Computed values

* In$_{2}$Ag$_{3}$ [No. 164]: MACE-MPA-0 (machine-learned potential) enthalpy of formation -0.02 eV/atom
* Cu$_{2}$BaSe$_{2}$ [No. 62], -1.5% biaxial strain in the (001) plane: M06-HF optical absorption threshold at 10 per micron 7.269 eV, R(589 nm) 13.66 %, index of refraction at 589 nm 2.173, extinction coefficient k at 589 nm 0.000, index of refraction at 193 nm 2.618, extinction coefficient k at 193 nm 0.000
* Mn2FeAl3 [P4/mmm], +2% biaxial strain in the (001) plane: DFT (LDA) electronic density of states near the Fermi level (within about 0.4 eV) 0.990 states/eV per atom, maximum spin magnetic moment on a single atom 1.943 μ_B, magnetocrystalline anisotropy energy (MAE, easy axis positive) 0.089 meV atom⁻¹, magnetocrystalline anisotropy energy density (positive for an easy axis) 1.155 MJ/m³, orbital moment of the most magnetic element 0.069 μ_B
* NiCo$_{2}$Fe$_{8}$Mn [No. 25], on the lattice of MnFe8Pt2Ni: HSE12 net spin moment 2.70 μB/atom
* ordered Y$_{2}$Hf$_{1.5}$Zr$_{1.5}$O$_{9}$ [No. 8]: r²SCAN+rVV10 (remark: doubtful) effective mass of electrons 0.92 m_e
* hcp Al [No. 194], +1.6% uniaxial strain along [0001], other dimensions held: DFT (LDA) electronic density of states near the Fermi level (within about 0.2 eV) 0.423 states/eV per atom, average v$_{F}$ 14.74 10⁵ m/s
* AlCu$_{4}$Sc$_{5}$ [No. 123]: DFT-PBEsol lowest Γ-point phonon frequency excluding acoustic modes (imaginary reported as negative) 67.45 cm⁻¹
* Cs2SrTe2O8 [R-3m]: MS0 (remark: doubtful) directional harmonic mean hole mass ⟨1/m$_{h}$*⟩⁻¹ 8.249 m_e
* BiLa$_{5}$Se$_{4}$ [No. 87]: PET-OMat-S (machine-learned potential) C$_{44}$ 12.37 GPa, Poisson's ratio ν$_{H}$ in the Hill approximation 0.309, polycrystalline longitudinal sound velocity 3.777 km s⁻¹, polycrystalline shear wave velocity 1.985 km s⁻¹, Debye temperature from elastic constants 212.3 K
* Ir$_{3}$FeHf$_{2}$ [No. 65]: DFT-r2SCAN polycrystalline longitudinal sound velocity 4.406 km s⁻¹, polycrystalline shear wave velocity 2.175 km s⁻¹, Debye temperature from elastic constants 289.5 K
* Ni$_{3}$Cu$_{3}$Co [No. 44]: DFT-PBEsol net spin moment 0.38 μB/atom
* BiAuSrSe$_{3}$ [No. 11]: PET-OMat-S (machine-learned potential) bulk modulus 38 GPa
* NiCu6 [C2/m]: DFT-PBEsol V/N 11.1 Å3/atom
* PtRh$_{2}$Sr$_{2}$ [No. 71]: vdW-DF3-opt2 electronic density of states near the Fermi level (within about 0.2 eV) 0.767 states/eV per atom
* V$_{2}$ScB$_{6}$ [No. 194]: DFT-PBEsol V/N 8.3 Å3/atom
* MoZn$_{2}$O$_{5}$ [No. 5]: CHGNet 0.3.0 (machine-learned potential) lowest Γ-point phonon frequency excluding acoustic modes (imaginary reported as negative) -48.47 cm⁻¹
* PtRh$_{3}$Y$_{4}$ [No. 123]: DFT (LDA) electronic density of states near the Fermi level (within about 0.2 eV) 0.517 states/eV per atom
* C5H10CdN4O4S2 [P212121], at 6 GPa: rVV10 (remark: doubtful) directional harmonic mean hole mass ⟨1/m$_{h}$*⟩⁻¹ 3.381 m_e
* ramsdellite-type TiO$_{2}$, +2.4% uniaxial strain along [001], other dimensions held: DFT-r2SCAN total energy per atom referenced to zero strain 2.244 meV atom⁻¹, tension-positive uniaxial stress 2.607 GPa
* C$_{4}$H$_{12}$Cl$_{2}$CuN$_{20}$ [No. 104]: r²SCAN-L maximum spin magnetic moment on a single atom 0.638 μ_B
* Mn$_{4}$P$_{2}$O$_{9}$ [No. 62]: DFT-PBEsol effective mass of electrons 4.90 m_e
* ordered In$_{0.4}$Al$_{0.6}$As$_{0.2}$P$_{0.8}$ [No. 160], +0.8% biaxial strain in the (0001) plane: DFT-r2SCAN effective mass of electrons 0.36 m_e
* NiCu$_{2}$Ir [No. 139], -2.4% biaxial strain in the (100) plane, other dimensions held: DFT-PBEsol average nearest-neighbour interatomic distance 2.505 Å, shortest Cu–X distance (X in the first shell) 2.501 Å, d$_{max}$ from Cu to its first coordination shell 2.547 Å
* TlMoCl$_{6}$ [No. 225]: DFT-PBEsol net spin moment 0.12 μB/atom
* Sn$_{12}$Cu$_{2}$LaSr [No. 139]: DFT-PBEsol V/N 27.0 Å3/atom
* PbAlTa$_{4}$ [No. 97]: PET-OMAD-S (machine-learned potential) enthalpy of formation 0.29 eV/atom
* Rb2TlRuF6 [Fm-3m]: DFT-r2SCAN V/N 19.1 Å3/atom
* ZnRhMg$_{5}$ [No. 123]: PET-OMAD-S (machine-learned potential) enthalpy of formation -0.15 eV/atom
* Al$_{12}$NbTi$_{3}$ [No. 229]: WC electronic density of states near the Fermi level (within about 0.4 eV) 0.585 states/eV per atom
* SnNiRe [No. 216]: DFT (LDA) (remark: doubtful) V/N 16.3 Å3/atom
* Eu$_{2}$H$_{3}$Br [No. 164]: DFT-r2SCAN V/N 16.7 Å3/atom
* In [No. 229]: DFT-PBEsol density ρ 7.379 g/cm3, average nearest-neighbour interatomic distance 3.226 Å, lattice parameter along the a axis 3.725 Å, ⟨d⟩ from the In site to its 8 NNs 3.226 Å [measured: In (A6, I4/mmm): density = 7.31 g/cm³ (298 K)]